LiF (Fm-3m), in shear on (001) along [110], other stresses relaxed | r2SCAN (remark: not checked against measurements) | engineering shear strain γ at the ideal shear strength: 23.3 %
TiO2 (I4_1/amd), anatase structure, in shear on (001) along [010], other stresses relaxed | RPBE (remark: not checked against measurements; in r2SCAN an instability sets in before the peak) | engineering shear strain γ at the ideal shear strength: 19.2 %
BN (P6_3/mmc), layered hexagonal structure, in shear on (10-10) along [-12-10], other stresses relaxed | r2SCAN+rVV10 (remark: not checked against measurements; in r2SCAN+rVV10 an instability sets in before the peak) | engineering shear strain γ at the ideal shear strength: 38.5 %
Al3Pd2 (P-3m1), D513 structure, in shear on (0001) along [-12-10], other stresses relaxed | PBEsol (remark: not checked against measurements; the indices depend on the axes' setting, which may be turned 180° about c from the usual one) | engineering shear strain γ at the ideal shear strength: 17.5 %
BeTe (F-43m), in shear on (111) along [-1-12], other stresses relaxed | RPBE (remark: not checked against measurements) | engineering shear strain γ at the ideal shear strength: 29 %